Relaxed structures from a DFT study of Ca on Al's site next to Sc on Al's site in AlN (P63mc)

They can include metastable forms, forms that only their symmetry keeps from distorting, and reference structures, such as a clean host or a free molecule. Many lattices were held, and may come from another functional. Learned potentials proposed many of the starting structures, and made any amorphous part.

A supercell with the defect (78 Al, 1 Ca, 80 N and 1 Sc atoms, charge -1), relaxed in r2SCAN:
160
Lattice="-12.4285 0 0 6.2142 -5.3817 9.9579 -1.5536 13.4542 0" pbc="T T T"
Al -9.306 1.846 0.013
Al -3.107 1.802 0.01
Al -10.873 4.491 0.003
Al -1.563 4.5 0.006
Al -12.423 7.169 0.002
Al -9.312 7.161 0.009
Al -6.211 7.182 0.009
Al -3.125 7.158 0.012
Al -7.762 9.863 0.001
Al -9.277 12.54 0.009
Al -6.217 12.553 0.011
N -1.815 -0.741 1.797
N -1.555 9.545 1.792
N -7.716 -0.901 1.902
N -4.71 -0.895 1.904
N -10.622 -0.746 1.873
N -6.217 1.798 1.892
N -3.14 1.85 1.902
N -0.003 1.799 1.9
N -9.284 1.852 1.906
N -10.867 4.474 1.903
N -7.754 4.507 1.901
N -4.682 4.485 1.899
N -1.555 4.483 1.902
N -3.143 7.109 1.909
N 0.033 7.113 1.897
N -9.315 7.168 1.91
N -6.216 7.184 1.91
N -10.875 9.858 1.9
N -7.766 9.858 1.907
N -4.657 9.868 1.904
Al -10.83 0.948 2.495
Al -7.764 0.894 2.479
Al -4.665 0.901 2.479
Al -1.601 0.935 2.48
Al -9.301 3.614 2.493
Al -6.22 3.582 2.484
Al -3.121 3.613 2.487
Al -0.001 3.589 2.49
Al -10.859 6.255 2.495
Al -7.759 6.288 2.5
Al -4.687 6.26 2.502
Al -1.552 6.273 2.482
Al -3.115 8.903 2.478
Al 0.006 8.904 2.476
Al -9.323 8.964 2.491
Al -6.208 8.971 2.499
Ca -1.574 11.639 2.466
Al -10.818 11.674 2.496
Al -7.765 11.653 2.501
Al -4.709 11.688 2.482
N -9.31 -1.797 4.403
N -6.211 -1.793 4.396
N -3.106 -1.786 4.39
N -7.767 0.894 4.384
N -4.66 0.898 4.386
N -1.556 0.902 4.392
N 1.556 0.911 4.403
N -9.316 3.596 4.392
N -6.218 3.583 4.385
N -3.107 3.594 4.386
N -0.002 3.589 4.388
N -7.761 6.284 4.406
N -4.674 6.278 4.41
N -1.552 6.276 4.382
N 1.558 6.274 4.392
N -9.324 8.968 4.389
N -6.21 8.967 4.408
N -3.102 8.966 4.384
N -0.001 8.964 4.387
N 0 -1.796 4.703
Al -7.765 -0.896 4.985
Al -4.658 -0.895 4.981
Al -1.563 -0.885 5.039
Al 1.569 -0.887 5.028
Al -9.317 1.796 4.976
Al -6.216 1.787 4.972
Al -3.108 1.797 4.975
Al -0.002 1.792 4.981
Al -7.765 4.484 4.981
Al -4.663 4.474 4.97
Al -1.554 4.485 4.976
Al 1.552 4.48 4.975
Al -9.325 7.177 4.979
Al -6.217 7.178 5.018
Al -3.102 7.176 4.968
Al 0 7.174 4.973
Al -1.551 9.849 5.041
Al -7.773 9.872 4.972
Al -4.644 9.877 4.969
Al 1.545 9.868 4.978
N -6.227 -3.572 6.856
N -3.087 -3.573 6.863
N 0.001 -3.63 6.935
N 3.099 -3.585 6.878
N -7.766 -0.892 6.882
N -4.663 -0.897 6.881
N -1.582 -0.87 6.929
N 1.587 -0.877 6.926
N -6.214 1.783 6.869
N -3.108 1.795 6.875
N -0.001 1.796 6.883
N 3.11 1.79 6.87
N -7.77 4.472 6.874
N -4.656 4.462 6.853
N -1.554 4.483 6.876
N 1.548 4.479 6.865
N -9.333 7.179 6.872
N -3.095 7.175 6.857
N -0.001 7.172 6.865
N -6.219 7.176 6.955
Al 0.002 -1.794 7.41
Al -4.617 6.246 7.437
Al -6.213 9.03 7.438
Al -6.218 -1.783 7.471
Al -3.11 -1.784 7.487
Al 3.115 -1.792 7.483
Al -7.77 0.899 7.471
Al -4.658 0.897 7.468
Al -1.556 0.91 7.487
Al 1.557 0.905 7.482
Al -6.207 3.577 7.453
Al -3.103 3.581 7.47
Al -0.001 3.587 7.471
Al 3.094 3.575 7.457
Al -7.813 6.253 7.485
Al -1.548 6.277 7.467
Al 1.539 6.27 7.455
Al -3.113 8.957 7.484
Al 0.007 8.956 7.487
Al 3.104 8.98 7.454
N 4.663 -4.457 9.338
N -4.659 -4.278 9.297
N -0.001 -1.799 9.348
N 3.06 3.54 9.336
N -6.192 3.571 9.335
N -4.493 6.176 9.296
N 1.504 6.262 9.333
N -1.567 -4.495 9.383
N 1.562 -4.49 9.382
N -6.229 -1.751 9.368
N -3.092 -1.756 9.378
N 3.108 -1.788 9.378
N -4.653 0.897 9.365
N -1.542 0.908 9.381
N 1.541 0.892 9.376
N 4.654 0.908 9.371
N -3.083 3.555 9.369
N -0.002 3.584 9.369
N 4.504 6.184 9.375
N -1.527 6.27 9.36
Sc -6.178 7.202 9.844
Al 0 -3.586 9.946
Al 1.542 -0.903 9.948
Al 4.629 4.386 9.932
Al 3.016 7.196 9.935
Al -6.231 -3.54 9.954
Al -1.534 -0.884 9.951
Al -4.633 4.445 9.953
Al 1.551 4.484 9.952
